formula	case	method	remark	energy of segregation from the middle of the slab (negative if exothermic) [eV per Si]
slab model of the orthorhombic Pca21 HfO2 (100) surface (free-standing, 6 cation layers)	polar axis c, 1×2 cell, bare, doped with 1 Si for Hf per 51 Å² cell, dopants in the second cation layer	r²SCAN+rVV10	this method missed its lab check; the doped film is only metastable; includes the doped film's leaving its phase with the dopants in the middle	-0.090
substrate-free ZrO2 film 6 cation layers thick, cut parallel to the (-111) plane of the monoclinic P21/c crystal	bare, doped with 1 Si for Zr per 44 Å² cell, dopants in the outermost cation layer	one-shot HSE06 on r²SCAN+rVV10 orbitals and geometries	the same calculation in r2SCAN+rVV10 missed its lab check	-1.220
slab model of the orthorhombic Pca21 Hf0.5Zr0.5O2 (001) surface (free-standing, 6 cation layers)	polar axis c, Hf and Zr in alternate planes, 1×2 cell, with 2 × (OH⁻ added on the positive face and H⁺ added on the negative face), doped with 1 Si for Hf per 53 Å² cell, dopants in the outermost cation layer at the polarization's negative face	LDA on r²SCAN+rVV10 geometries	the same calculation in r2SCAN+rVV10 missed its lab check; includes a lasting rearrangement of the host; the doped film is only metastable with the dopants in the middle	-1.942